First-principles data

crystal & space group & case & functional & CBM effective mass [m0] & experimental value \\
\hline
ZnSi3P2 & I-4m2 & - & HSE06 with spin-orbit coupling where it matters, over all directions & 0.30 & - \\
NaSbSe2 & P3112 & carriers: both & HSE06 with spin-orbit coupling where it matters, over all directions & 0.36 & - \\
SnP2Se3S3 & R3 & - & r2SCAN+rVV10, without spin-orbit coupling, over all directions & 0.35 & - \\
InGaF6 & Pn-3 & carriers: electrons & HSE06 with spin-orbit coupling where it matters & 0.51 & - \\
CdIn3AsSe4 & R3m & carriers: electrons & HSE06 with spin-orbit coupling where it matters, over all directions & 0.17 & - \\
Ca3Ga2Si3O12 garnet & - & - & r2SCAN, without spin-orbit coupling, over all directions & 0.45 & - \\
ordered Mg0.25Cd0.25Zn0.5Te & Pm & carriers: both & HSE06 with spin-orbit coupling where it matters, over all directions & 0.14 & - \\
ZnO & P42/mnm & - & HSE06 with spin-orbit coupling where it matters & 0.27 & ZnO (wurtzite, P63mc): electron mass 0.28 m_e (isotropic) \\